DFT results

Crystal	Symmetry	System	Functional	Result
Pb$_{2}$SiO$_{4}$ (lead orthosilicate)	I4/mmm	-	HISS	lowest optical phonon at the zone centre (negative if imaginary) -108.8 cm⁻¹
Be$_{2}$Al$_{2}$Si$_{2}$P$_{5}$N	P1	-	DFT (PBEsol)	lowest optical phonon at the zone centre (negative if imaginary) 116.7 cm⁻¹
Sc$_{5}$FeSe$_{6}$	P$\bar{3}$1m	on the lattice of Sc5FeTe6	DFT (PBEsol)	lowest optical phonon at the zone centre (negative if imaginary) -81.42 cm⁻¹
RbSc$_{2}$Cl$_{7}$	Cmmm	-1.5% biaxial strain in the (001) plane	DFT (PBEsol)	lowest optical phonon at the zone centre (negative if imaginary) 34.49 cm⁻¹; mean electronic relative permittivity 3.839; long-wavelength refractive index (mean over directions) 1.959
BaNiSn$_{3}$	I4mm	-	DFT (r2SCAN)	lowest optical phonon at the zone centre (negative if imaginary) 77.30 cm⁻¹
MgCdSTe	P3m1	+1% uniaxial strain along [0001]	PET-OMat-S+D3(BJ) (machine-learned potential)	lowest optical phonon at the zone centre (negative if imaginary) 34.67 cm⁻¹
Sn$_{3}$Si$_{7}$	I$\bar{4}$m2	-1.5% biaxial strain in the (001) plane, other dimensions held	GFN1-xTB (tight binding)	lowest optical phonon at the zone centre (negative if imaginary) -27.61 cm⁻¹
TiNb$_{4}$	C2/m	-	PET-OMat-S (machine-learned potential)	lowest optical phonon at the zone centre (negative if imaginary) 93.97 cm⁻¹
Cs$_{2}$MgH$_{4}$	I4/mmm	+0.8% uniaxial strain along [100]	AM05	lowest optical phonon at the zone centre (negative if imaginary) 60.09 cm⁻¹
Ba2IrZnN	P4/mmm	-	rev-vdW-DF2	lowest optical phonon at the zone centre (negative if imaginary) 20.42 cm⁻¹
CaMgAgLa	F$\bar{4}$3m	-	SOGGA	lowest optical phonon at the zone centre (negative if imaginary) 72.28 cm⁻¹
NaSc2BiO6	No. 146	-	r²SCAN+D3(BJ)-ATM	lowest optical phonon at the zone centre (negative if imaginary) 151.3 cm⁻¹; mean electronic relative permittivity 4.454; long-wavelength refractive index (mean over directions) 2.111; birefringence (extraordinary less ordinary index) -0.081
Pt$_{3}$Cu$_{2}$	R$\bar{3}$m	-	HSEsol	lowest optical phonon at the zone centre (negative if imaginary) 45.25 cm⁻¹
Sn$_{2}$NbTe$_{2}$	I4/mmm	-	optB88-vdW	lowest optical phonon at the zone centre (negative if imaginary) 51.38 cm⁻¹
KLiO	I4/mmm	-	MACE-MPA-0 (machine-learned potential)	lowest optical phonon at the zone centre (negative if imaginary) 62.09 cm⁻¹
L10 VIr	-	+1.8% shear strain between [110] and [001]	MACE-MPA-0 (machine-learned potential)	lowest optical phonon at the zone centre (negative if imaginary) 103.5 cm⁻¹